Simulation summary

| Compound | Space group | System | Method | Minimum B-Ru distance [Å] |
|---|---|---|---|---|
| Ru | #194 | substitutional-interstitial Cu-B pair (Cu on the Ru site), 96-site cell, d_pair = 3.31 Å, 3 host neighbors in common, CN(B–Ru) = 6 | r²SCAN | 2.01 |